Calculated properties

The (112̄0) surface plane of SnCSi₆ (R3m) (thickness t = 11.2 Å) was studied in GGA-PBEsol, where its surface energy per unit area equals 0.90 J/m^2.

The (110) surface of beta-HgS (F-43m) (4.2 Å film) was studied in r²SCAN, where its surface energy per unit area equals 0.18 J/m^2.

The (100) surface plane of GaAl₄P₅ (I4̄m2) (thickness t = 3.9 Å) was studied in r²SCAN (remark: doubtful: it includes the strain energy of another functional's geometry), where its surface energy per unit area equals 0.80 J/m^2.

The (112̄0) surface plane of WC-type ZrS (thickness t = 6.9 Å) was studied in GGA-PBE, where its surface energy per unit area equals 1.66 J/m^2.